Q: What does DFT (r2SCAN) give for the (101) surface of Ti4FeRh in P4/mmm (5.7 Å film)?
A: The work function is 3.21 eV.

Q: What does HISS give for a neutral vacancy on the S sublattice (V$_{S}$) (next to 1 Nb and 2 Sn) in NbMoSn$_{2}$S$_{8}$ in Pmm2 (supercell of 24 atoms)?
A: The density of states within about 0.4 eV of the Fermi energy is 0.142 states/eV per atom.